We ran DFT (HSE06) on FeCrO₄ (I4̄) (start: HSE06) and found that its energy gap Eg of the HSE06 starting point for one-shot GW is 1.57 eV.
When Cs4Zn2TeS3 (Cm) is calculated with HSE06 hybrid DFT, the computed min. direct gap is 3.51 eV.
We ran r²SCAN+rVV10 on Bi₃O₂S₂Cl (I4mm) and found that its ρ is 7.55 g/cm³, its energy relative to the most stable decomposition products is -1 meV atom⁻¹ and its cohesion energy is 3.66 eV/atom.
When LiMnAs (P4/nmm) (transition: Néel) is calculated with r²SCAN linear response, the θCW (linear response) is -3119 K.
We ran HSEsol on Li₂ZnSiSe₄ (Pmn2₁) and found that its formation energy from the elements is -1.0 eV/atom.
When LiMgF₃ (Pnma) is calculated with DFT (PBEsol), the ρ is 2.95 g/cm³.
We ran r²SCAN+U on BiFeO₄ (I4₁md) and found that its formation energy from the elements is -1.3 eV/atom.
When MnRhBe₂ (Fm3̄m) is calculated with r2SCAN meta-GGA, the magnetic moment is 0.8 μB per atom.